Simulation summary

r2SCAN+rVV10 run on GeO₂-TiO₂ glass (32 mol% TiO₂, balance GeO₂) (remark: a learned potential made the glass) finished: harmonic heat capacity (100 K) = 0.232 J/(g K), harmonic heat capacity (150 K) = 0.341 J/(g K), harmonic heat capacity (200 K) = 0.426 J/(g K), harmonic heat capacity (250 K) = 0.494 J/(g K), harmonic heat capacity (300 K) = 0.547 J/(g K), harmonic heat capacity (400 K) = 0.620 J/(g K)
r2SCAN run on amorphous Co70B16W14 (remark: a learned potential made the glass) finished: harmonic heat capacity (500 K) = 0.345 J/(g K), harmonic heat capacity (600 K) = 0.350 J/(g K)
r2SCAN+rVV10 run on S₈₁Te₁₄Ge₅ glass (remark: a learned potential made the glass) finished: harmonic heat capacity (500 K) = 0.503 J/(g K), harmonic heat capacity (600 K) = 0.509 J/(g K)
r2SCAN+rVV10 run on Bi₂O₃-PbO glass (molar ratio 37.9:62.1) (remark: a learned potential made the glass; the cells have voids) finished: harmonic heat capacity (100 K) = 0.129 J/(g K), harmonic heat capacity (150 K) = 0.164 J/(g K), harmonic heat capacity (200 K) = 0.188 J/(g K), harmonic heat capacity (250 K) = 0.204 J/(g K), harmonic heat capacity (300 K) = 0.215 J/(g K), harmonic heat capacity (400 K) = 0.227 J/(g K)
r2SCAN+rVV10 run on amorphous Zn54Ge30W16 oxide (remark: a learned potential made the glass) finished: harmonic heat capacity (100 K) = 0.204 J/(g K), harmonic heat capacity (150 K) = 0.288 J/(g K), harmonic heat capacity (200 K) = 0.351 J/(g K), harmonic heat capacity (250 K) = 0.399 J/(g K), harmonic heat capacity (300 K) = 0.435 J/(g K), harmonic heat capacity (400 K) = 0.484 J/(g K)
r2SCAN+rVV10 run on As₃₄S₃₄Se₃₂ glass (remark: a learned potential made the glass) finished: harmonic heat capacity (100 K) = 0.253 J/(g K), harmonic heat capacity (150 K) = 0.311 J/(g K), harmonic heat capacity (200 K) = 0.344 J/(g K), harmonic heat capacity (250 K) = 0.363 J/(g K), harmonic heat capacity (300 K) = 0.374 J/(g K), harmonic heat capacity (400 K) = 0.387 J/(g K)
r2SCAN+rVV10 run on amorphous Si70B30 oxynitride with 31% N (remark: a learned potential made the glass) finished: harmonic heat capacity (500 K) = 1.03 J/(g K), harmonic heat capacity (600 K) = 1.11 J/(g K)
r2SCAN+rVV10 run on Si₀.₆₃Ca₀.₃₇O₀.₆₈N₀.₆₃ glass (remark: a learned potential made the glass) finished: harmonic heat capacity (100 K) = 0.251 J/(g K), harmonic heat capacity (150 K) = 0.401 J/(g K), harmonic heat capacity (200 K) = 0.525 J/(g K), harmonic heat capacity (250 K) = 0.626 J/(g K), harmonic heat capacity (300 K) = 0.708 J/(g K), harmonic heat capacity (400 K) = 0.827 J/(g K)